Computed values

According to DFT-r2SCAN, Os₂EuP₂ [I4/mmm, #139] has an abs(C_Q) for Os of 400 MHz, a highest Os NQR frequency of 200 MHz and a main component V_zz of the EFG tensor at P of 0.36 ×10²¹ V/m².

At the r2SCAN with HSE06 band edges level, Tb on Ba's site in BaSb2O6 [P-31m] (in the growth that favours it most) (remark: further charges may be stable) shows a defect formation enthalpy with the Fermi energy at midgap of 0.68 eV.

According to DFT-HSE06, the Bi vacancy in Bi₂WO₁₀Te₂ [C2/c, #15] (remark: further charges may be stable) has a (+1/-1) defect level above the top of the valence band of 1.05 eV.

According to r2SCAN with HSE06 band edges, Cl on O's site in Sc3Ga5O12 [Ia-3d] (in the growth that favours it most) (remark: further charges may be stable) has a defect formation energy at the valence band maximum (q = +1) of -1.17 eV.

According to DFT-r2SCAN, AlTa₃P₆O₂₄ [R3, #146] (absolute temperature 300 K) has a κ_L along a in a single 100 nm grain of 1.5 W m-1 K-1, a lattice thermal conductivity κ_L of an individual 100 nm crystallite along the b axis of 1.5 W m-1 K-1 and a single-grain lattice thermal conductivity κ_l (c axis, 100 nm grain) of 1.2 W m-1 K-1.

According to DFT-r2SCAN, PaNdO₄ [R3̄m, #166] (remark: 4f levels left out) has a spin-orbit-corrected formation energy per atom of -3.973 eV atom⁻¹.

According to DFT-r2SCAN, InPt₂Sc₂ [P4/mbm, #127] has a main component V_zz of the EFG tensor at Pt of 26.5 ×10²¹ V/m² and a η_Q(Pt) of 0.29.

At the r2SCAN+rVV10 level, CuSr₂ [Pnma, #62] shows an occupied Cu 3d band center relative to the Fermi level of -2.98 eV.

At the r2SCAN with HSE06 band edges level, a Pm-on-In substitution in In₂BaO₄ [P2₁/c, #14] (at (0.44, 0.25, 0.45), Wyckoff 4e, for the growth condition that minimizes the defect's E_f) (remark: further charges may be stable) shows a defect formation energy at the valence band maximum (q = 0) of 0.47 eV.

According to r2SCAN with HSE06 band edges, Sb on Ge's site in α-quartz GeO2 [P3121] (in the growth that favours it most) has a defect formation enthalpy with the Fermi energy at midgap of 0.89 eV.

According to DFT-r2SCAN, Al₃Mn₂Nb₃ [Immm, #71] has a Curie-Weiss temperature θ_CW of 33 K.

According to r2SCAN with HSE06 band edges, the Sn self-interstitial in Sn₂Ba₃O₇ [I4/mmm, #139] (remark: further charges may be stable) has a classical NMP hole-capture barrier (initial charge state +2) of 0.19 eV.